Calculations on the gas-phase dissociative electron attachment e⁻ + GaFI → GaI + F⁻ with PBE0-D3(BJ)//ωB97X-D3(BJ) (remark: not checked against measurements) yield a 0 K thermochemical limit for the reaction of 0.02 eV. With rev-vdW-DF2//r2SCAN+rVV10, we obtain for the reaction 1/2 S2(g) → S(surface) on S-covered Cu(110) at a coverage of 2.8 S atoms/nm², starting from the clean surface (0.72 nm² surface cell) (remark: r2SCAN+rVV10 missed its lab check) a cumulative average reaction energy up to this coverage, starting from zero of -2.45 eV and an average reaction energy from 1.4 per nm² to this coverage of -2.46 eV. Calculations on a-In-Ga-Zn-O (In:Ga:Zn = 1:4:1) containing an O_i defect (peroxide site, bond lengths at q = 0: O–In 2.19 and 2.19 Å on one end, O–Ga 1.87 Å and O–In 2.27 Å on the other) with HSE06 (relaxed in HSE06) (remark: a learned potential made the glass; not checked against measurements, and a related check on crystals missed; one site in one model; includes a lasting rearrangement of the glass; a lower form of another sort isn't counted) yield an effective correlation energy U of -0.75 eV. With DFT (r2SCAN), we obtain for Pca2₁ HfO2 ((101) film, 0% biaxial strain, homogeneous switching via the tetragonal phase) (remark: not checked against measurements) an energy barrier to polarisation reversal, ΔEb of 86.4 meV per formula unit and a spontaneous polarization Ps (half the switched charge along c) of 52.1 μC/cm2. Calculations on an In atom (bonded to 5 O; 3.51 Å from the defect) at an O vacancy holding one H (charge -1; as H on metal; the missing O was bonded to 3 In; nearest metals Ga at 1.6 Å, In at 2.1 Å, In at 2.1 Å, In at 2.2 Å and In at 3.9 Å) in amorphous multicomponent oxide with In, Ga and Zn cations in a mole ratio of 10:1:1 with HSE06 on r2SCAN geometries (remark: such values missed their lab check, which had only other elements; a learned potential made the glass; it may ionize in a larger cell; metals trap two of the electrons, and in HSE06 such forms are almost never as stable as charge +1) yield an indium-115 quadrupolar coupling C_Q of 196 MHz. With r2SCAN+rVV10, we obtain for the band of the Si-Si stretch of Si bonded to C, two O and Si (mixed with the motion of the slab's own bonds; one mode per cell) at the reacting site after the step Si-H* + Si(nPr)(OMe)3 → Si-Si(nPr)(OMe)2* + MeOH on Si(100)-(2×1), with one H on each dimer atom (1.2 nm² cell) (remark: the product may have lower forms) an average length of the stretching bonds of 2.353 Å, a Cartesian spring constant between the bonded atoms along the internuclear axis of 8.7 eV/Å² and a fraction of the band's vibrational character from the assigned motion of 47 %. Calculations on the surface step NiCl2* + Si* ⟶ NiCl* + SiCl* on NiSi2(111) terminated by Si with harmonic transition-state theory on optB88-vdW//rev-vdW-DF2 (remark: the same calculation in rev-vdW-DF2 missed its lab check on barriers; the path may rise further; the barrier may be too low, as DFT didn't follow the whole path; only an estimate, as no saddle converged) yield a log10 kb (s⁻¹ per site, unit coverages) at 300 °C of 8.8. Calculations on a Hf atom (in Cl3Hf; bonded to 3 Cl, and to 2 N of the surface) of the adsorbed product of the step N-H* + HfCl4 → N-HfCl3* + HCl on NH2/H-terminated AlN(10-10) (one NH2 on each top-layer Al, one H on each top-layer N) (1.08 nm⁻² coverage) with PBEsol ΔSCF on r2SCAN+rVV10 geometries (remark: its lab check passed, but had no case like this; its calibration, in a metal, may not carry over; the product may have lower forms; less sure for a transition metal in a compound) yield a binding energy Eb of the hafnium 4f7/2 level with respect to the vacuum level of the surface without adsorbates (calibrated to one measured line) of 20.16 eV. Calculations on MoO2Cl2 adsorbed on a full inhibitor layer of ethanol (bound by EtOH + OH* → C2H5O* + H2O; 4.1 per nm²) on a-TiO2 (4.1 OH/nm²) (1.46 nm² supercell) with HSE06-D3(BJ)//r2SCAN+rVV10 (remark: not checked against measurements; one patch of a glass that a learned potential made) yield a molecular adsorption energy (negative if bound) of -1.09 eV. Calculations on a Ga atom (bonded to 4 O at 1.83 to 1.91 Å) in amorphous InGaZnO4 quenched at 270 K/ps (pristine, quenched model 2) with HSE06 on r2SCAN geometries (remark: such values missed their lab check; a learned potential made the glass) yield a quadrupole interaction constant C_Q of the ⁷¹Ga nucleus of 14.6 MHz. Calculations on a C atom (bonded to 2 O and C, and to O of the surface) of intact adsorbed acetic acid on bare monoclinic-phase ZrO2 (-111) substrate (0.75 nm⁻² coverage) with r2SCAN+rVV10 (remark: at best metastable, as a reacted form is lower) yield a minimum C–O bond length of 1.34 Å, a longest C–O bond length of 1.49 Å, an internuclear distance of the carbon-carbon bond of 1.51 Å, a bond length between adsorbate C and surface O of 1.43 Å and a vertical position with respect to the top non-H surface atom prior to adsorption of 0.9 Å. Calculations on a bilayer of α-In2Se3-type Ga2S3 (fourfold side down) in AbBcA CbBaC stacking (stacking notation starts at the bottom, capitals mark anions) with DFT (LDA) (remark: not checked against measurements) yield an energy relative to AbBcA BaAcB stacking of 3.16 meV per unit cell, an interlayer distance between facing atomic planes of 2.996 Å, an electrostatic potential jump from the vacuum below to the vacuum above of -2972.2 mV, an in-plane rigid-layer mode frequency of 16.2 cm⁻¹ and a layer-breathing phonon frequency with the layers treated as rigid of 28.0 cm⁻¹. With harmonic transition-state theory on optB88-vdW//rev-vdW-DF2, we obtain for the decomposition of adsorbed Ta(NH)Cl2 to adsorbed Ta(NH)Cl and adsorbed Cl on the nitrogen-terminated (10-11) face of ε-TaN (remark: the same calculation in rev-vdW-DF2 missed its lab check on barriers; the barrier may be far too high, as the path may not begin at the reactant's lowest pose) a log10 of the forward rate constant in s⁻¹ at 200 °C of 5.6, a log10 of the forward rate constant in s⁻¹ at 300 °C of 6.9, a log10 of the forward rate constant in s⁻¹ at 400 °C of 7.8 and a log10 kb (s⁻¹ per site, unit coverages) at 300 °C of 5.5. Calculations on N on O's site next to N on O's site in bixbyite In2O3 in Ia-3 (charge +1, spin 1/2, about C2 symmetry, nucleus: In with 5 O at 2.17 to 2.20 Å and 1 N at 2.28 Å, 2.28 Å from the atom with the most spin, mean of 2 alike) with hybrid DFT (HSE06) (remark: rough, as it's sensitive to the k-mesh; the isotropic part lacks core polarization) yield an A_iso(¹¹⁵In) of -35.1 MHz and an anisotropic ¹¹⁵In hyperfine interaction constant b (A∥ = a + 2b) of 4.79 MHz. With PBE0-D3(BJ) on r2SCAN+rVV10 geometries, we obtain for the reaction Si-N + HF → Si-F + H-N of one molecule with one Si-N bond in Si3N4 in the amorphous state (for the bond with the lowest-energy transition state found) (remark: barely checked against measurements; a learned potential made the glass; probably about 0.2 eV too low, to judge by coupled cluster on molecules; the molecule may have easier ways to react; the attacked bond doesn't fully break) an activation energy relative to the molecule's lowest-energy state next to the bond of 0.31 eV. With DFT (r2SCAN), we obtain for a Zn atom (bonded to 4 O; 3.90 Å from the defect) at an O vacancy holding one H (charge -1; as H on metal; the missing O was bonded to 1 Ga and 3 Zn; nearest metals Ga at 1.6 Å, Zn at 1.6 Å, Ga at 2.0 Å, Ga at 3.2 Å and Ga at 3.3 Å) in amorphous multicomponent oxide with In, Ga and Zn cations in a mole ratio of 1:3:2 (remark: such values missed their lab check; a learned potential made the glass; it may ionize in a larger cell; metals trap two of the electrons, and in HSE06 such forms are almost never as stable as charge +1) a ⁶⁷Zn quadrupole coupling C_Q (eQV_zz/h) of 24.4 MHz and an EFG asymmetry parameter η of 0.20. Calculations on single Cr atom on freestanding 1H-WSe2 monolayer with two adjacent Se vacancies in the top Se layer with HSE06+rVV10 on r2SCAN+rVV10 geometries (remark: the same calculation in r2SCAN+rVV10 missed its lab check) yield an E_bind at the most favourable binding site, free-atom reference, positive when bound of 2.79 eV, an ETS (through-sheet penetration, free atom = 0) of 0.74 eV, an energy at the most stable site relative to an adatom on the pristine sheet of -2.04 eV and a relative energy of the pass-through transition state (zero: adatom on pristine sheet) of 1.49 eV. Calculations on a C atom (in C5H3F6O2; bonded to H, O and 2 C) of reacted hexafluoroacetylacetone (enol) (turned into C5H3F6O2 (with H from the slab, on Si)) on H-terminated Si0.5Ge0.5(100)-(2×1) (one H per dimer atom) (0.82 nm⁻² coverage) with r2SCAN on r2SCAN+rVV10 geometries (remark: one random arrangement of the alloy; other products may be lower) yield a net Bader charge of the carbon atom in the ground state of 0.52 e, a Bader charge of C with the core hole (hole charge included) of -0.53 e and an increase in the adsorbate's Bader electron population with the core hole (an overestimate of the charge transfer) of 0.17. Calculations on the reaction TiCpCl3(g) + 10 SiHCl3(g) → TiSi2(s) + 7 SiCl4(g) + SiCl2(g) + 5/2 C2H4(g) + H2(g) + 3 HCl(g) with ωB97M-V with measured sublimation enthalpies and rev-vdW-DF2's formation energy of the solid (remark: this method missed its lab check) yield a 298 K reaction enthalpy of 3.71 eV. With ωB97M-V//ωB97X-D3(BJ), we obtain for the gas-phase DEA reaction MoO2Br + e⁻ → MoO2⁻ + Br (remark: not checked against measurements) a 0 K thermochemical limit for the reaction of 1.74 eV. With DFT (LDA), we obtain for wurtzite Al0.75Sc0.25N with substitutional Zn (4.17% of cations) and substitutional O (4.17% of anions) (zero pressure, single Al34Sc12Zn2N46O2 SQS realization, uniform (no nucleation or domain walls) switching through the layered hexagonal structure) (remark: the same calculation in r2SCAN+rVV10 missed its lab check; real films switch at far lower fields) an Ec (intrinsic, max. path slope, forward) of 14.2 MV/cm and a theoretical intrinsic coercivity from the steepest slope of the polarization-reversal path, backward of 13.6 MV/cm. Calculations on a single N2 molecule in an interstitial position in amorphous 1:3 In-Zn oxide (at a site beside a void where it rests at charge 0 as an N2 molecule, with N bonded to Zn at 2.06 Å, and N bonded to Zn at 2.46 Å, Fermi level at the conduction band minimum, against N2 gas) with DFT (r2SCAN) (remark: a learned potential made the glass; not checked against measurements; without dispersion; one site in one model) yield an E_f (q = 0) of 1.45 eV. With transition-state theory on optB88-vdW//r2SCAN+rVV10, we obtain for HfCl4 adsorbed on a full inhibitor layer of diethyl disulfide (bound by Et2S2 → 2 C2H5S*; 2.7 per nm²), less one molecule per cell, on clean W(110) (1.48 nm² slab cell, gas phase at 10 Pa) (remark: not checked against measurements; it binds more strongly between the inhibitors; with estimated vibrations) a log10 θeq of the intact molecule at 250 °C, neglecting reactions of -6.6. Calculations on Sb on W's site in amorphous W2N (mean over sites) with RPBE on r2SCAN geometries (remark: not checked against measurements; a learned potential made the glass; sites were chosen for an easy hop of the host's atom) yield an E_bind to an adjacent W vacancy (> 0 for attraction) of 0.71 eV. With DFT (PBEsol), we obtain for zinc blende Al0.67Sc0.33N with Mg on 2.08% of the cation sites and Ti on 2.08% of the cation sites (stress-free, one quasi-random Al30Sc16TiMgN48 cell) (remark: not checked against measurements) a cell length a of 4.543 Å. Calculations on La2RhSi3 in P6/mmm, #191 (r2SCAN-optimized geometry) with PBEsol + Boltzmann transport with a constant mean free path (remark: the same calculation in r2SCAN missed its lab check) yield a low-field Hall coefficient R0 for H ∥ a at T = 295 K of -1.29 ×10⁻¹⁰ m³/C, an ordinary Hall coefficient R0 in the low-field limit (T = 295 K, H ∥ c, negative for electrons) of 24.4 ×10⁻¹⁰ m³/C and an ordinary ⟨RH⟩ (295 K, B → 0, orientation average) of 7.28 ×10⁻¹⁰ m³/C. With transition-state theory with Eckart tunneling on PBE0-D3(BJ)//ωB97X-D3(BJ), we obtain for the gas-phase reaction HfCl4 + HOSiH2OSiH2OH → Hf(OSiH2OSiH2OH)Cl3 + HCl (second reactant: a molecular model of a pair of neighbouring silanols; surface modeled: silica) (remark: not checked against measurements; a proton relay through the neighboring OH wasn't searched, and can be far lower; another of the model's groups binds in the highest saddle, which may lie too low; overstated, as the saddle lies below the reactants) a base-10 logarithm of the limiting high-pressure rate constant k∞ in cm³ molecule⁻¹ s⁻¹ at 100 °C of -9.6, a base-10 logarithm of the limiting high-pressure rate constant k∞ in cm³ molecule⁻¹ s⁻¹ at 200 °C of -10.1, a base-10 logarithm of the limiting high-pressure rate constant k∞ in cm³ molecule⁻¹ s⁻¹ at 300 °C of -11.0 and a base-10 logarithm of the limiting high-pressure rate constant k∞ in cm³ molecule⁻¹ s⁻¹ at 400 °C of -11.7. With r2SCAN+rVV10//rev-vdW-DF2, we obtain for gamma-zirconium monohydride (remark: not checked against measurements) a Gibbs free energy of formation at 200 °C from solid Zr and H2 gas at 1 bar (harmonic approximation) of -0.316 eV atom⁻¹, a Gibbs free energy of formation at 300 °C from solid Zr and H2 gas at 1 bar (harmonic approximation) of -0.279 eV atom⁻¹ and a Gibbs free energy of formation at 400 °C from solid Zr and H2 gas at 1 bar (harmonic approximation) of -0.241 eV atom⁻¹. Calculations on ZrCl4 on clean CoSi2(111) with a Si-Co-Si trilayer termination (coverage 0.91 × 10¹⁴ cm⁻², molecular state) with vdW-DF2 (remark: not checked against measurements; at best metastable, as a reacted form is lower in r2SCAN+rVV10) yield an adsorption energy E_ads (negative = exothermic) of -0.31 eV. With DLPNO-CCSD(T)/CBS//B3LYP-D4 plus ωB97M-V/SMD solvation, we obtain for the wet-etch step in which aqueous OH⁻ breaks the Si-Ge bond of the SiGe cluster model SiH2(GeH3)-GeH3 (microsolvated by 3 extra waters, 1 mol/L etchant, associative route) (remark: this method missed its lab check) a ΔG(separated reactants → reactant complex) at 25 °C of 31.2 kJ mol⁻¹, a free energy of the Si–O bond-forming transition state TS1 relative to the isolated reactants at 25 °C of 58.9 kJ mol⁻¹, a G_rel of the 1st intermediate (adduct, T = 25 °C, referenced to separated reactants) of 25.6 kJ mol⁻¹, a G_rel of intermediate 2 after bond scission and attachment of a new group to the center (25 °C, reference: separated reactants) of 17.3 kJ mol⁻¹, a Gibbs free energy of TS3 (H transfer) relative to the separated reactants at 25 °C of 26.0 kJ mol⁻¹ and a ΔG(separated reactants → product complex) at 25 °C of -58.7 kJ mol⁻¹. Calculations on the dissociation of adsorbed C2H2 into 2 adsorbed CH on Rh(111) with 6.0 preadsorbed CO per nm² (surface cell area 1.01 nm²) with rev-vdW-DF2 yield a transition-state C–C bond length for the bond being broken of 2.31 Å, a rigid-slab imaginary frequency at the first-order saddle point, given as a positive number of 221 cm⁻¹, a net atomic Bader charges summed over the adsorbate in the transition state of -0.33 e and a ZPE correction to Ea,fwd of -0.07 eV. With r2SCAN + SOC + Boltzmann transport with a constant mean free path, we obtain for AuPb3 in I-42m, #121 (r2SCAN-optimized geometry) (remark: not checked against measurements) a transverse orbital magnetoresistance ratio averaged over three axes for field times mean free path of 100 T nm of 5.6 %, a transverse orbital magnetoresistance ratio averaged over three axes for field times mean free path of 1000 T nm of 100 %, a three-axis-averaged longitudinal orbital magnetoresistance at Bλ = 100 T·nm of 3.2 % and a three-axis-averaged longitudinal orbital magnetoresistance at Bλ = 1000 T·nm of 39 %.